First-principles data

PBEsol gives Ti<sub>4</sub>AlAsN<sub>2</sub> [P-6m2, no. 187] a bulk modulus of 172 GPa.
v2-sregTM gives Ta<sub>4</sub>Au [Fmmm, no. 69] (-3% biaxial strain in the (010) plane) a near-Fermi-level density of states (DOS, window half-width ≈ 0.2 eV) of 0.886 states/eV per atom.
optB86b-vdW gives CoTlSi [P21/m] (remark: doubtful: it relaxed to a cell whose proportions differ from the given one's by over 8%) an average volume per atom of 16.9 Å³/atom.
r2SCAN+D3(BJ) predicts that Ga<sub>5</sub>Al<sub>3</sub>TeSe<sub>7</sub> [P3m1, no. 156] (-0.75% biaxial strain in the (0001) plane) has a theoretical minimum direct energy gap of 1.024 eV.